DFT results

α-Zn3V2O8 by r2SCAN, of the electrons alone, at long wavelengths → birefringence magnitude 0.037, refraction index 2.141